{"compound": "Be2Zn3S4Se", "space_group": "I-4m2, no. 119", "method": "MACE-MPA-0+D3(BJ) (machine-learned potential)", "average volume per atom [Å³ per atom]": 18}